Computed values

crystal  space group  case  theory  result
YWN2  Pnma  -  r2SCAN+D3(BJ)-ATM  calculated highest occupied to lowest unoccupied eigenvalue gap 0.000 eV
La5Y3Sb8  R-3m  neutral lanthanum monovacancy (site 3 of 3), calculated in a cell of 32 atoms  BLYP  calculated highest occupied to lowest unoccupied eigenvalue gap 0.000 eV
beta-HgS  F-43m  -  optPBE-vdW  calculated highest occupied to lowest unoccupied eigenvalue gap 0.000 eV
ordered Si0.5Ge0.1875Sn0.3125  P1  substitutional carbon on the tin site (next to 1 Ge and 3 Si), 1/10 substitution  r2SCAN+SOC  calculated highest occupied to lowest unoccupied eigenvalue gap 0.020 eV
InCu3Ga4O8  Pmm2  neutral O vacancy (site 4 of 4), 32-atom cell  DFT (PBEsol)  calculated highest occupied to lowest unoccupied eigenvalue gap 0.000 eV
Cd2OS  Cmc2_1  -  revTPSS  calculated highest occupied to lowest unoccupied eigenvalue gap 0.069 eV
wurtzite MgTe  -  substitutional rhodium on the magnesium site, 1/18 substitution  r2SCAN+D3(BJ)  calculated highest occupied to lowest unoccupied eigenvalue gap 0.980 eV
Rb2PdI6  Fm-3m  substitutional cesium on the rubidium site, 1/8 substitution  r2SCAN+rVV10  calculated highest occupied to lowest unoccupied eigenvalue gap 0.017 eV
W3MoSeTe7  P3m1  neutral tungsten monovacancy (site 2 of 3), calculated in a cell of 36 atoms  hybrid DFT (HSE06)  calculated highest occupied to lowest unoccupied eigenvalue gap 0.000 eV; total spin magnetic moment of the cell 2 Bohr magnetons; largest local spin magnetic moment μ_spin 0.259 Bohr magnetons
Rb2Ag2HfS4  C222  substitutional antimony on the hafnium site, 1/4 substitution  r2SCAN+D3(BJ)-ATM  calculated highest occupied to lowest unoccupied eigenvalue gap 0.533 eV
MgZnSi2P4  I-4  substitutional gold on the zinc site, 1/5 substitution  r2SCAN0  calculated highest occupied to lowest unoccupied eigenvalue gap 1.179 eV; total spin magnetic moment of the cell 1 Bohr magnetons; largest local spin magnetic moment μ_spin 0.187 Bohr magnetons
epsilon-InSe  -  substitutional nickel on the indium site (site 2 of 2), 1/16 substitution  BEEF-vdW  calculated highest occupied to lowest unoccupied eigenvalue gap 0.000 eV
TeS  P2_12_12_1  substitutional iodine on the tellurium site (site 2 of 2), 1/16 substitution  rVV10  calculated highest occupied to lowest unoccupied eigenvalue gap 0.000 eV
MgMoN2  P63/mmc  In substituting for Mo, 1 in 8  r2SCAN-L  calculated highest occupied to lowest unoccupied eigenvalue gap 0.000 eV
C3N  Cmmm  -  HLE16  calculated highest occupied to lowest unoccupied eigenvalue gap 0.048 eV
In4Ga3AlSb8  Cm  neutral oxygen interstitial, calculated in a cell of 32 atoms  DFT-LDA  calculated highest occupied to lowest unoccupied eigenvalue gap 0.053 eV